Simulation summary

- monoclinic C3H9AlCl2OSi (P21/c): HSE06 theoretical band gap Eg 6.93 eV
- SrPd3Te (I4mm): HSE06 theoretical band gap Eg 0.00 eV